AM05 predicts that a Ga atom occupying an Al lattice site (GaAl) in AgZn2AlSe4 (I-42m) (on 1 of 5 sublattice sites) has a computed largest energy gap near the Fermi level of 0.977 eV and a computed E_gap (HOMO-LUMO) of 0.977 eV.

DFT-HSE06 gives Ga5P4Sb (Cm) a computed largest energy gap near the Fermi level of 1.469 eV and a computed E_gap (HOMO-LUMO) of 1.469 eV.